Calculated properties

- Sr3BaO4 (P63/mmc, #194): r2SCAN theoretical density 5.361 g/cm3, mean distance to the closest neighbouring atom 2.621 Å, unit-cell edge length a 7.241 Å, c-axis lattice parameter 6.333 Å, average distance between Ba and its 6 nearest neighbours 2.622 Å, average distance between Sr and its 6 nearest neighbours 2.622 Å
- Al5Si (Cmmm, #65): AM05 near-Fermi-level density of states (DOS, window half-width ≈ 0.2 eV) 0.407 states/eV per atom
- AgSbS (C2/m, #12): PBEsol (remark: doubtful: it relaxed to a cell whose proportions differ from the given one's by over 8%) lowest zone-centre optic mode frequency (negative when imaginary) 24.74 1/cm
- Bi3Au4AgBa2 (P-4m2, #115): PBEsol average volume per atom 26.9 A^3/atom
- InCsTe (P3m1, #156): SevenNet-0 (machine-learned potential) isotropic shear modulus μ (Hill approximation) 3.80 GPa, Hill-averaged Young's modulus 9.94 GPa, elastic stiffness c11 11.99 GPa, elastic stiffness c12 5.18 GPa, elastic stiffness c13 6.72 GPa, elastic stiffness c33 18.68 GPa
- MoZnSrBaO6 (F-43m, #216): r2SCAN static k value 46.2
- Al2Pt3La (P6/mmm, #191), +4.5% shear strain between [0001] and [11-20]: PET-OMAD-S (machine-learned potential) energy difference ΔE with respect to the unstrained lattice 6.910 meV/atom, σ_shear 2.727 GPa
- InRh2Mg (P4/mmm, #123): PBEsol+DMFT calculated band gap Eg 0.00 eV
- Sc2Mn2RuSn (C2/m): r2SCAN unit-cell edge length a 7.925 Å, cell parameter along the b axis 4.575 Å, c-axis lattice parameter 5.757 Å, theoretical density 6.676 g/cm3, mean distance to the closest neighbouring atom 2.801 Å, average distance between Ru and its 8 nearest neighbours 2.827 Å
- Cs2AsF5 (I4mm): PET-MAD-S 1.6 (machine-learned potential) ΔHf -2.69 eV per atom
- Au2Nb5Hf (P-4m2, #115): r2SCAN+rVV10 ΔHf -0.18 eV per atom
- CdS (R3m, #160), +0.75% biaxial strain in the (0001) plane: PBEsol energy difference ΔE with respect to the unstrained lattice 0.831 meV/atom, direction-averaged in-plane stress σip (positive for tension) 0.716 GPa